{"compound": "PdIrCa2N", "space_group": "P4/mmm, no. 123", "method": "r²SCAN", "unscreened plasma energy of free electrons [eV]": 4.58, "least unscreened plasma energy over polarisations [eV]": 2.60, "lowest plasmon [eV]": 11.64, "plasmonic quality −ε1/ε2 at 633 nm": 0.45, "sunlight absorbed by an opaque piece [%]": 38, "daylight through a 10 nm film [%]": 35}